{"formula": "La2Au3Ga", "sg": "Pmm2", "xc": "r2SCAN", "remark": "metallic, and in good metals electrons carry most of the heat", "Pugh's ratio B/G": 3.21, "longitudinal elastic wave velocity (v_l) [km/s]": 3.26, "transverse sound velocity [km/s]": 1.53, "mean sound velocity v_m [km/s]": 1.72, "Θ_D [K]": 178, "minimum phonon thermal conductivity [W/(m·K)]": 0.42}
{"formula": "La5Pb3", "sg": "P63/mcm, #193", "xc": "r2SCAN", "remark": "metallic, and in good metals electrons carry most of the heat", "Pugh's ratio B/G": 1.87, "longitudinal elastic wave velocity (v_l) [km/s]": 3.22, "transverse sound velocity [km/s]": 1.80, "mean sound velocity v_m [km/s]": 2.00, "Θ_D [K]": 181, "minimum phonon thermal conductivity [W/(m·K)]": 0.35}
{"formula": "Y3Mn2Sb3O14", "sg": "R-3m, #166", "xc": "r²SCAN+U", "Pugh's ratio B/G": 1.83, "longitudinal elastic wave velocity (v_l) [km/s]": 7.16, "transverse sound velocity [km/s]": 4.02, "mean sound velocity v_m [km/s]": 4.48, "Θ_D [K]": 576, "minimum phonon thermal conductivity [W/(m·K)]": 1.6}
{"formula": "4M-YSeF", "xc": "r2SCAN", "Pugh's ratio B/G": 2.46, "longitudinal elastic wave velocity (v_l) [km/s]": 4.86, "transverse sound velocity [km/s]": 2.49, "mean sound velocity v_m [km/s]": 2.79, "Θ_D [K]": 299, "minimum phonon thermal conductivity [W/(m·K)]": 0.71}
{"formula": "HfTaFe", "sg": "I4mm, #107", "xc": "r2SCAN", "remark": "metallic, and in good metals electrons carry most of the heat", "Pugh's ratio B/G": 2.17, "longitudinal elastic wave velocity (v_l) [km/s]": 4.33, "transverse sound velocity [km/s]": 2.31, "mean sound velocity v_m [km/s]": 2.59, "Θ_D [K]": 301, "minimum phonon thermal conductivity [W/(m·K)]": 0.76}
{"formula": "CrTi3Te8", "sg": "R-3m", "xc": "r²SCAN+rVV10", "remark": "metallic, and in good metals electrons carry most of the heat", "Pugh's ratio B/G": 2.22, "longitudinal elastic wave velocity (v_l) [km/s]": 2.78, "transverse sound velocity [km/s]": 1.48, "mean sound velocity v_m [km/s]": 1.65, "Θ_D [K]": 162, "minimum phonon thermal conductivity [W/(m·K)]": 0.35}
{"formula": "Au3HfTe4", "sg": "P-43m, #215", "xc": "r²SCAN+rVV10", "remark": "metallic, and in good metals electrons carry most of the heat", "Pugh's ratio B/G": 2.00, "longitudinal elastic wave velocity (v_l) [km/s]": 2.44, "transverse sound velocity [km/s]": 1.34, "mean sound velocity v_m [km/s]": 1.49, "Θ_D [K]": 144, "minimum phonon thermal conductivity [W/(m·K)]": 0.30}
{"formula": "Ti3WGa2", "sg": "P4/mmm, #123", "xc": "r2SCAN", "remark": "metallic, and in good metals electrons carry most of the heat", "Pugh's ratio B/G": 2.37, "longitudinal elastic wave velocity (v_l) [km/s]": 5.30, "transverse sound velocity [km/s]": 2.76, "mean sound velocity v_m [km/s]": 3.08, "Θ_D [K]": 366, "minimum phonon thermal conductivity [W/(m·K)]": 0.96}
{"formula": "Ba4TeSeS2", "sg": "P2/m", "xc": "r²SCAN+rVV10", "Pugh's ratio B/G": 1.75, "longitudinal elastic wave velocity (v_l) [km/s]": 3.90, "transverse sound velocity [km/s]": 2.22, "mean sound velocity v_m [km/s]": 2.47, "Θ_D [K]": 222, "minimum phonon thermal conductivity [W/(m·K)]": 0.43}
{"formula": "La2YP3", "sg": "P-3m1", "xc": "r²SCAN+rVV10", "remark": "metallic, and in good metals electrons carry most of the heat", "Pugh's ratio B/G": 1.56, "longitudinal elastic wave velocity (v_l) [km/s]": 5.57, "transverse sound velocity [km/s]": 3.27, "mean sound velocity v_m [km/s]": 3.63, "Θ_D [K]": 365, "minimum phonon thermal conductivity [W/(m·K)]": 0.77}
{"formula": "NASICON-type Li3Fe2(PO4)3", "xc": "r²SCAN+U", "Pugh's ratio B/G": 1.91, "longitudinal elastic wave velocity (v_l) [km/s]": 7.46, "transverse sound velocity [km/s]": 4.14, "mean sound velocity v_m [km/s]": 4.61, "Θ_D [K]": 612, "minimum phonon thermal conductivity [W/(m·K)]": 1.7}
{"formula": "Sr6SnO8", "sg": "Fm-3m", "xc": "r2SCAN", "Pugh's ratio B/G": 1.67, "longitudinal elastic wave velocity (v_l) [km/s]": 5.81, "transverse sound velocity [km/s]": 3.35, "mean sound velocity v_m [km/s]": 3.72, "Θ_D [K]": 428, "minimum phonon thermal conductivity [W/(m·K)]": 1.0}
{"formula": "BiPd3O6", "sg": "Cmmm", "xc": "r2SCAN", "remark": "metallic, and in good metals electrons carry most of the heat", "Pugh's ratio B/G": 3.17, "longitudinal elastic wave velocity (v_l) [km/s]": 5.63, "transverse sound velocity [km/s]": 2.66, "mean sound velocity v_m [km/s]": 2.99, "Θ_D [K]": 385, "minimum phonon thermal conductivity [W/(m·K)]": 1.1}
{"formula": "LaMgCu2Zn", "sg": "I-4m2", "xc": "r2SCAN", "remark": "metallic, and in good metals electrons carry most of the heat", "Pugh's ratio B/G": 3.36, "longitudinal elastic wave velocity (v_l) [km/s]": 3.97, "transverse sound velocity [km/s]": 1.83, "mean sound velocity v_m [km/s]": 2.06, "Θ_D [K]": 229, "minimum phonon thermal conductivity [W/(m·K)]": 0.59}
{"formula": "Mg2NiNb2O8", "sg": "C2/c", "xc": "r²SCAN+U", "Pugh's ratio B/G": 2.19, "longitudinal elastic wave velocity (v_l) [km/s]": 7.17, "transverse sound velocity [km/s]": 3.82, "mean sound velocity v_m [km/s]": 4.27, "Θ_D [K]": 573, "minimum phonon thermal conductivity [W/(m·K)]": 1.7}
{"formula": "MgPdPtZn", "sg": "I-4m2", "xc": "r2SCAN", "remark": "metallic, and in good metals electrons carry most of the heat", "Pugh's ratio B/G": 2.43, "longitudinal elastic wave velocity (v_l) [km/s]": 4.54, "transverse sound velocity [km/s]": 2.34, "mean sound velocity v_m [km/s]": 2.62, "Θ_D [K]": 319, "minimum phonon thermal conductivity [W/(m·K)]": 0.86}